Simulation summary

Compound	Symmetry	Theory	Result
(010)-oriented orthorhombic K4W4O13 surface	Cmcm, no. 63	r2SCAN meta-GGA	molecular H2 adsorption energy (DFT, r2SCAN) -0.05 eV
CuGeSiO5	P21/c	r2SCAN+U+rVV10	bulk modulus K 91 GPa